PBEsol run on CuF3 in P6322, -3% biaxial strain in the (10-10) plane, other dimensions held finished: energy relative to the unstrained cell = 13.16 meV/atom, mean in-plane stress, positive in tension = -7.022 GPa
r2SCAN run on orthorhombic CdHg3STe3 in #38, +1.6% (001) biaxial strain finished: energy relative to the unstrained cell = 1.794 meV/atom, mean in-plane stress, positive in tension = 0.529 GPa
HSE06 run on rhombohedral In7P6Sb in #160, +1.5% shear deformation between [1-100] and [11-20] finished: energy relative to the unstrained cell = 0.714 meV/atom, shear stress = 0.563 GPa
PET-OMAD-S (machine-learned potential) run on trigonal Sn2GeSi in #156, +1.5% equibiaxial strain in (11-20), other strain components zero finished: energy relative to the unstrained cell = 4.515 meV/atom, mean in-plane stress, positive in tension = 1.700 GPa